Simulation summary

compound, system, method, remark, "base-10 logarithm of the equilibrium fractional coverage of the intact adsorbate at 250 °C, without reactions"
OH-terminated amorphous SiO2 (4.1 OH nm⁻²), "(1,3-cyclohexadiene)(p-cymene)ruthenium adsorbed on a full inhibitor layer of (dimethylamino)trimethylsilane (bound by SiMe3(NMe2) + H* → SiC3H9* + C2H7N; 2.8 per nm²), lateral cell area 1.45 nm², under 10 Pa of gas", transition-state theory on HSE06-D3(BJ)//r2SCAN+rVV10, not checked against measurements; one patch of a glass that a learned potential made; the slab has a lower form; with estimated vibrations, -8.9